Computed values

Q: What does PBEsol give for MnCuBaTe3 in P21/m (in the unit cell of BaCuMnSe3)?
A: The mean nearest-neighbour distance is 2.654 angstrom and the average distance from the Te site to its first coordination shell is 2.583 angstrom.

Task: estimate the r²SCAN+D3(BJ) result for Hf3S2Se2Te2 in P3m1 (+3.6% [1-100]/[0001] shear strain).
Answer: mean nearest-neighbour distance 2.652 angstrom, minimum first-shell distance around Hf 2.529 angstrom and maximum distance from Hf to its first-shell neighbors 2.870 angstrom

Q: What does r²SCAN give for Hg2ZrSb in I-4m2 ((001) in-plane biaxial strain of -2.4%, no out-of-plane cell relaxation)?
A: The mean nearest-neighbour distance is 2.972 angstrom, the minimum first-shell distance around Sb is 2.972 angstrom and the maximum distance from Sb to its first-shell neighbors is 3.204 angstrom.

Q: What does PBEsol give for Cr2HfC2 in R-3m (in the unit cell of HfW2C2)?
A: The mean nearest-neighbour distance is 2.066 angstrom and the Cr-site bond length averaged over the 3 nearest neighbours is 1.998 angstrom.

Task: estimate the PBEsol result for IrHf4 in Ibam (in the unit cell of Hf4Co).
Answer: mean nearest-neighbour distance 2.714 angstrom and Ir-site bond length averaged over the 10 nearest neighbours 2.714 angstrom

Task: estimate the r²SCAN result for CuAu3 in Pmmn.
Answer: mean nearest-neighbour distance 2.785 angstrom, lattice parameter a 4.675 angstrom, unit-cell parameter b 5.581 angstrom, lattice constant c 4.961 angstrom and Cu-site bond length averaged over the 12 nearest neighbours 2.833 angstrom

Q: What does PBEsol give for Co2IrTi3 in P-3m1 ([1-100] axis strained by +3%, remaining dimensions unchanged)?
A: The mean nearest-neighbour distance is 2.552 angstrom, the minimum first-shell distance around Ir is 2.616 angstrom and the maximum distance from Ir to its first-shell neighbors is 3.070 angstrom.

Q: What does r²SCAN give for Bi2Hf6As in P-62m (in the unit cell of Hf6Sb2As)?
A: The mean nearest-neighbour distance is 2.776 angstrom and the Bi-site bond length averaged over the 9 nearest neighbours is 2.989 angstrom.

Task: estimate the PBEsol result for TiCoBi in F-43m (on the lattice of TiCoSb).
Answer: mean nearest-neighbour distance 2.519 angstrom and Bi-site bond length averaged over the 4 nearest neighbours 2.519 angstrom

Q: What does PBEsol give for Co5Pd4Ni in P3m1 (+2% uniaxial strain along [1-100], other dimensions held)?
A: The mean nearest-neighbour distance is 2.511 angstrom, the minimum first-shell distance around Ni is 2.437 angstrom and the maximum distance from Ni to its first-shell neighbors is 2.653 angstrom.

Task: estimate the r²SCAN result for AgIn3As2Te2 in P-4m2 (+0.75% shear strain between [001] and [100]).
Answer: mean nearest-neighbour distance 2.702 angstrom, minimum first-shell distance around Te 2.769 angstrom and maximum distance from Te to its first-shell neighbors 2.815 angstrom

Q: What does r²SCAN+D3(BJ) give for WV2S2Se4 in P3m1 (+4.5% shear strain between [11-20] and [1-100])?
A: The mean nearest-neighbour distance is 2.439 angstrom, the minimum first-shell distance around W is 2.407 angstrom and the maximum distance from W to its first-shell neighbors is 2.448 angstrom.

Q: What does HSE06 give for FeGa2BiO6 in R3 (in the unit cell of BiIn2FeO6)?
A: The mean nearest-neighbour distance is 1.924 angstrom and the Ga-site bond length averaged over the 6 nearest neighbours is 2.237 angstrom.

Task: estimate the HSE06 result for CaSr2Se3 in Cmcm (+1.12% [001]/[010] shear strain).
Answer: mean nearest-neighbour distance 3.057 angstrom, minimum first-shell distance around Se 3.022 angstrom and maximum distance from Se to its first-shell neighbors 3.159 angstrom

Task: estimate the HSE06 result for YSeF (yttrium fluoroselenide) in P63/mmc (in the unit cell of YSF).
Answer: mean nearest-neighbour distance 2.530 angstrom and Se-site bond length averaged over the 4 nearest neighbours 2.746 angstrom

Q: What does r²SCAN give for Zr3Pd4Sb2As2 in I-42m (on the lattice of Zr3Ni4Sb2As2)?
A: The mean nearest-neighbour distance is 2.548 angstrom and the Pd-site bond length averaged over the 7 nearest neighbours is 2.709 angstrom.

Task: estimate the r²SCAN result for AlRu3Mo4 in Pmmm (in the unit cell of Ti4Ru3Al).
Answer: mean nearest-neighbour distance 2.611 angstrom and average distance from the Mo site to its first coordination shell 2.832 angstrom

Task: estimate the r²SCAN result for scheelite-type lutetium orthovanadate in I41/a (+2.25% [001]/[100] shear strain).
Answer: mean nearest-neighbour distance 1.822 angstrom, minimum first-shell distance around V 1.726 angstrom and maximum distance from V to its first-shell neighbors 1.732 angstrom

Task: estimate the r²SCAN result for Al4InBAs6 in Cm (in the unit cell of InAl4BP6).
Answer: mean nearest-neighbour distance 2.263 angstrom and average distance from the As site to its first coordination shell 2.333 angstrom

Task: estimate the HSE06+D3 result for InSe (indium monoselenide) in C2/m ([100] axis strained by +2%, remaining dimensions unchanged).
Answer: mean nearest-neighbour distance 2.671 angstrom, minimum first-shell distance around Se 2.671 angstrom and maximum distance from Se to its first-shell neighbors 2.689 angstrom

Q: What does r²SCAN give for Al3PtIr2 in P4/mmm (in the unit cell of Co2PtAl3)?
A: The mean nearest-neighbour distance is 2.513 angstrom and the Ir-site bond length averaged over the 8 nearest neighbours is 2.502 angstrom.

Task: estimate the PBEsol result for Ga3PAsSb in P3m1 (in the unit cell of Al3PAsSb).
Answer: mean nearest-neighbour distance 2.451 angstrom and Ga-site bond length averaged over the 4 nearest neighbours 2.502 angstrom

Task: estimate the r²SCAN result for PdZn2 in C2/m (on the lattice of PdAu2).
Answer: mean nearest-neighbour distance 2.707 angstrom and Zn-site bond length averaged over the 12 nearest neighbours 2.874 angstrom

Q: What does rev-vdW-DF2 give for GeSb2Te4 in R3m (+2.4% uniaxial strain along [11-20], other dimensions held)?
A: The mean nearest-neighbour distance is 2.990 angstrom, the minimum first-shell distance around Sb is 3.012 angstrom and the maximum distance from Sb to its first-shell neighbors is 3.207 angstrom.